TaAgF6 (P-31c, #163)
functional: r2SCAN
shear modulus: 4.8 GPa
Young's modulus: 12.5 GPa
Poisson ratio: 0.29
density: 5.12 g/cm³
hydrostatic bulk modulus: 9.0 GPa
universal anisotropy index: 5.2